Calculated properties

hydroxylated m-HfO2(-111) (2.3 terminal OH and 2.3 μ-OH per nm²), band of the twist of CH2 bonded to C and Ga (mixed with the rock of CH3 bonded to C; the lower in wavenumber of 2 such; one mode per cell) at the reacting site after the step O-H* + GaEt3 → O-GaEt2* + C2H6, computational cell 1.3 nm² in area by r2SCAN+rVV10 (remark: such values missed their lab check in r2SCAN+rVV10; the product may have lower forms) -> ν̃_harm 1212 cm^-1, vibrational wavenumber in the harmonic approximation with hydrogen exchanged for deuterium 946 cm^-1
polar orthorhombic (Pca21) Hf0.25Zr0.75O2 with Si on 6.25% of the cation sites, stress-free, one quasi-random Zr23Hf7Si2O64 cell, uniform polarization reversal through the tetragonal structure by r2SCAN+rVV10 (remark: this method missed its lab check; a more distorted form of the stress-free polar phase is lower; the path passes a structure below both polar states; real films switch at far lower fields) -> intrinsic coercive field from the maximum slope of the switching path, forward 11.5 MV/cm, ideal coercive field from the steepest point of the switching energy profile, backward 10.1 MV/cm
dissociation of adsorbed SiH2I2 into adsorbed SiH2I and I on the Si-terminated C54-TiSi2(111) surface precovered with 3.7 N(CH3)2/nm², slab area 1.36 × 10⁻¹⁴ cm² per cell by optB88-vdW//rev-vdW-DF2 (remark: the same calculation in rev-vdW-DF2 missed its lab check on clean surfaces' barriers; it may split as it lands; the layer rearranges into a higher form than its reference, and a lower one may exist) -> activation barrier relative to the adsorbed reactant 0.66 eV
Pt(111), with a quarter layer of O in fcc hollows (2×2), surface Pt atom (bonded to 9 Pt, and to C of the adsorbate; 1.0 Å below the adsorbate-free surface's top heavy atom; one of 2 alike) beside the adsorbed product of the step Pt(MeCp)Me3 → C9H15Pt* + H* (Pt(MeCp)Me3 dissociates at a C-H bond of the ring's methyl), coverage 0.94 per nm² by r2SCAN ΔSCF on r2SCAN+rVV10 geometries (remark: its lab check passed, but had no case like this; the program warned about the relaxation's electronic state; the product may have lower forms) -> Pt 4f7/2 binding energy (referenced to the Fermi level, calibrated to one measured line) 71.22 eV, platinum 4f7/2 core-electron binding energy shift (ΔCEBE) from the same level in the substrate 0.16 eV, initial-state part of BE(Pt 4f7/2) − BE(substrate Pt 4f7/2) 0.01 eV, final-state term of ΔEB(Pt 4f7/2) relative to the substrate peak 0.15 eV
regular Si-O bond near the a-Hf0.5Zr0.5O2/a-SiO2 interface, 1.5 Å into the amorphous SiO2 from interface 1, total charge 0, reaction: Si-O + H2 → Si-H + H-O by HISS (remark: one path at one site in one model; not checked against measurements) -> energy of the initial state with respect to the neutral site plus free H2 0.64 eV, energy at the top of the minimum-energy path relative to the unreacted neutral site and isolated H2 1.50 eV, final-state energy relative to the isolated neutral site and gas-phase H2 0.33 eV
amorphous ZrB2 with one Zr atom replaced by Sn, averaged over sites by PBEsol on r2SCAN geometries (remark: not checked against measurements; a learned potential made the glass; some hops end in hardly any well; sites were chosen for an easy hop of the host's atom) -> barrier to jump into a neighbouring Zr vacancy 0.76 eV
α-cristobalite SiO2(101) with 4.9 single silanols per nm², gain peak (mostly the antisymmetric C-H stretch of CH3 bonded to Al) in the infrared difference spectrum (after less before, reacting groups only, field normal to the surface, 20 cm-1 line width) of the step O-SiMe3* + Al2Me6 → O-Al2Me5* + SiMe4 (earlier: SiMe3(NMe2) binds at O-H and loses NMe2 as HNMe2), 1.6 nm² cell by r2SCAN+rVV10 (remark: such values missed their lab check in r2SCAN+rVV10; the product may have lower forms) -> ν̃_harm 3076 cm^-1
solid Cr(C8H13O3)3 (C8H13O3 has SMILES CC([O-])=CC(=O)OC(C)(C)C), molecular crystal, SG P21/c, 4 f.u./primitive cell, hypothetical packing modeled on the Fe analog by PBE0-D4//rev-vdW-DF2 (remark: the same calculation in rev-vdW-DF2 missed its lab check on differences between like compounds) -> static-lattice sublimation energy 136.4 kJ/mol, Δ_subH at 298 K (approximated by static Δ_subE − 2RT) 131.4 kJ/mol, D4 contribution to ΔE_sub (static) 171.1 kJ/mol
V_O–H complex near the a-HfO2/a-SiO2 interface, in the amorphous HfO2, 2.7 Å away from interface 1 by TASK (remark: one site in one model; a metastable level in HSE06; the glass itself may hold the carrier; includes a wider rearrangement of the stack; the same calculation in HSE06 missed its lab check) -> thermodynamic transition level ε(0/-1) relative to the valence band maximum of amorphous HfO2 4.46 eV
amorphous-phase InGaZnO4, reaction Ga-O + H2O → Ga-OH + H-O of one molecule with one Ga-O bond, at one 1.87 Å bond picked as typical, with the attacked Ga bonded to 5 O, and the leaving O to 1 Ga, 2 Zn and 1 In at angles of 103°, 106° and 131° to the bond, with the molecule beside it, before it reacts by r2SCAN+rVV10 (remark: a learned potential made the glass; other bonds change too) -> Ga–O distance for the scissile bond (attacked to departing atom) 1.86 Å, r(Ga_attacked–O_molecule) 3.83 Å, interatomic distance between the reacting molecule's O and the migrating H 0.98 Å, d(O_leaving–H_transferred) 4.04 Å
PdSi in Pnma, free-standing 1.12 nm thick (100) film, 16 atomic layers, both faces Si-terminated and cut 0.97 Å above the next Pd layer, 300 K, current along [010] by PBEsol + non-self-consistent spin-orbit coupling on rescaled r2SCAN geometries (remark: not checked against measurements) -> conductance per unit width in the ballistic limit 6.05 G₀/nm, Sharvin conductance per unit cross section GSh/A 0.421 ×10¹⁵ S/m², specific ballistic conductance (G/A) divided by its bulk value 0.856, conductivity relative to bulk at the same constant relaxation time 0.627
rutile SnO2 in P42/mnm, In on Sn's site next to N on O's site, charge +3, spin 1/2, about C1 symmetry, nucleus: In with 4 O at 1.97 to 2.23 Å and 1 N at 2.29 Å, part of the defect, 2.29 Å from the atom with the most spin by DD-PBE0 on HSE06 geometries -> e²Qq/h of ¹¹⁵In 320 MHz, spin density integrated over the atom's Voronoi cell 0.019 electrons
wurtzite GaN in P63mc, Li on Ga's site next to O on N's site, charge 0, spin 1/2, about Cs symmetry, nucleus: Ga with 4 N at 1.93 to 1.95 Å, 1.94 Å from the atom with the most spin by hybrid DFT (HSE06) (remark: the isotropic part lacks core polarization) -> smallest-magnitude principal value of the ⁶⁹Ga hyperfine tensor -97.1 MHz, ⁶⁹Ga principal hyperfine coupling constant (second largest in magnitude) -98.9 MHz, ⁶⁹Ga principal hyperfine coupling constant (largest in magnitude) -101 MHz
P penetration into Ru(10-11), P coverage 1.5 nm⁻², inward, lowest-energy surface site → lowest-energy site at 2.15–4.3 Å depth by BEEF-vdW on rescaled rev-vdW-DF2 geometries (remark: not checked against measurements; the saddle leads to a state with a displaced host atom) -> overall energy barrier without zero-point correction 5.42 eV
NbB2 (niobium boride) in P6/mmm, substitutional Al on the Nb site by RPBE on r2SCAN geometries (remark: not checked against measurements) -> defect formation energy of dissolved Al, chemical potentials fixed by bulk Al and bulk Nb 2.26 eV
RP Ba4Hf3O10, film orientation: (001), biaxial strain: +2%, space group: I4/mmm, axes: ideal Ruddlesden-Popper cell with a ≤ b by r2SCAN+rVV10 (remark: not checked against measurements; functionals give different space groups) -> lattice parameter a 4.246 Å, length of lattice vector b 4.246 Å, lattice parameter c 29.726 Å, V_cell/Z 267.89 Å3, mean metal–anion–metal bridging angle between octahedra 179.2 °